First-principles data

With r²SCAN, we obtain for F_Te in zinc-blende CdTe (q = +1) (remark: such values missed their lab check, which had only other elements) an initial-state Cd 3d core-level shift (CLS) in binding energy vs. pristine bulk, mean over 2 atoms 2.2 Å from the defect centre of 0.06 eV, an initial-state Te 3d core-level shift (CLS) in binding energy vs. pristine bulk, mean over 4 atoms 4.0 Å from the defect centre of 0.20 eV, an initial-state Cd 3d core-level shift (CLS) in binding energy vs. pristine bulk, mean over 2 atoms 4.1 Å from the defect centre of 0.62 eV, an initial-state Te 3d core-level shift (CLS) in binding energy vs. pristine bulk, mean over 2 atoms 4.5 Å from the defect centre of 0.29 eV, an initial-state Cd 3d core-level shift (CLS) in binding energy vs. pristine bulk, mean over 2 atoms 4.7 Å from the defect centre of 0.16 eV and an initial-state Te 3d core-level shift (CLS) in binding energy vs. pristine bulk, mean over 2 atoms 4.8 Å from the defect centre of 0.35 eV.